With LDA, we obtain for tetragonal (P42/nmc) ZrO2 with uncompensated vacancies on 1.56% of the O sites (clamped to the polar phase's (111) plane at 0% biaxial strain, in its own lowest orientation, Zr32O63 cell) (remark: not checked against measurements) a direction-averaged optical permittivity of 5.86.
With LDA, we obtain for the tetragonal polymorph of HfO2 (P42/nmc) with cerium replacing 18.8% of the host cations (0 GPa, Hf26Ce6O64 quasirandom supercell, single configuration) (remark: not checked against measurements; the tetragonal cell is distorted, and is tetragonal only on average) a direction-averaged optical permittivity of 5.74.
With PBEsol, we obtain for monoclinic (P21/c) HfO2 with Ce on 6.25% of cation sites, the dopants filling adjacent cation planes in turn, normal to the polar phase's b axis (no external stress, supercell composition Hf30Ce2O64) (remark: not checked against measurements) a direction-averaged optical permittivity of 5.12.
With LDA, we obtain for (In, Nb) co-doped monoclinic HfO2 (P21/c) with 6.25% In and 6.25% Nb on the cation sites (0 GPa, Hf28In2Nb2O64 quasirandom supercell, single configuration) (remark: not checked against measurements) a direction-averaged optical permittivity of 5.11.
Calculations on polar orthorhombic (Pca21) Hf0.5Zr0.5O2 with Ga on 6.25% of the cation sites and compensating vacancies on 1.56% of the O sites (stress-free, one quasi-random Hf15Zr15Ga2O63 cell) with PBEsol (remark: not checked against measurements) yield a direction-averaged optical permittivity of 5.26.
With LDA, we obtain for monoclinic Hf0.5Zr0.5O2, space group P21/c, with Sn substituted on 12.5% of the cation sublattice (0 GPa, Hf14Zr14Sn4O64 quasirandom supercell, single configuration) (remark: not checked against measurements) a direction-averaged optical permittivity of 5.12.
Calculations on tetragonal (P42/nmc) HfO2 with In on 3.12% of the cation sites and Ta on 3.12% of the cation sites (stress-free, one quasi-random Hf30InTaO64 cell) with HSE06 (remark: not checked against measurements; the tetragonal cell is distorted, and is tetragonal only on average; the cell is held, and may deform if free) yield a direction-averaged optical permittivity of 4.43.
With PBEsol, we obtain for tetragonal P42/nmc ZrO2 with Zn and W substituting 3.12% and 3.12% of the cations, respectively (0 GPa, Zr30ZnWO64 quasirandom supercell, single configuration) (remark: not checked against measurements) a direction-averaged optical permittivity of 5.58.